| Formula | Case | Functional | Remark | Result |
|---|---|---|---|---|
| monoclinic gallia | rhenium substituting for gallium (Re_Ga), defect charge +1, S = 3/2, Ga position (6 × O, d_avg = 2.00 Å), ~Cs point symmetry | PBEsol on HSE06 geometries | - | sum of Ga atomic spin populations 0.11 electrons; sum of O atomic spin populations 0.74 electrons; sum of Re atomic spin populations 2.15 electrons |
| amorphous InGaO_x (In/Ga = 1/2) | O atom (neighbours Ga at 1.91 Å (which has 4 O), Ga at 1.95 Å (4 O), In at 2.15 Å (5 O); 1.7 Å from the defect) at an O vacancy (charge +2; the missing O was bonded to 1 In and 2 Ga; nearest metals Ga at 1.8 Å, In at 2.1 Å, Ga at 2.6 Å, Ga at 3.2 Å and In at 3.3 Å), broadening = 1 eV, energy calibrated to expt. ZnO peak | r2SCAN with a full core hole | not checked against measurements; a learned potential made the glass; includes a lasting rearrangement of the glass | peak absorption cross section at the oxygen K edge (1st peak out of 3) 1.30 Mb; absolute height of the 2nd of 3 peaks in the oxygen K-edge absorption spectrum 0.83 Mb; O K-edge XANES intensity at the top of peak 3 of 3 (as a cross section) 0.46 Mb |